crystal & symmetry & case & method & result \\
\hline
ordered TiNi6Al0.5Ga0.5 & I4/mmm & - & hybrid DFT (HSE06) & volume 11.2 Å³ per atom \\
BaGeOsO6 & P312 & (11-20) surface plane, 5.2 Å thick film & hybrid DFT (HSE06) & ionization potential 6.74 eV \\
Ru4RhAl5 & - & (110) film, about 9 Å thick ({310} on the underlying cubic axes), with Pt for the outermost Al & optB88-vdW & work function 5.19 eV \\
ordered GeS1.5Se0.5 & Cm & substitutional phosphorus impurity at the sulfur site (P_S) (site 2 of 3), with 16.7% phosphorus & PBEsol+SOC & net spin moment of the cell 0.999 μB; largest spin moment on one atom 0.295 μB; largest orbital moment on one atom, in size 0.004 μB \\